Simulation summary

At the BLYP level, the (11-20) surface of AuAg3 [R-3m] (4.3 Å film) (remark: doubtful) shows a DOS within ~0.2 eV of E$_F$ of 0.276 states/eV per atom.
According to PBEsol, a BiLi(110) slab [No. 123] (11.8 Å film) has a DOS within ~0.2 eV of E$_F$ of 0.389 states/eV per atom.
According to PBE, the (001) surface of AuIn4 [Ccce] (12.8 Å film) has a DOS within ~0.2 eV of E$_F$ of 0.455 states/eV per atom.
According to PBEsol, a (001) surface slab of Cu$_2$Ti (about 9 Å thick (on the ordered crystal's own axes), with Si for the outermost Cu) has a DOS within ~0.2 eV of E$_F$ of 0.717 states/eV per atom.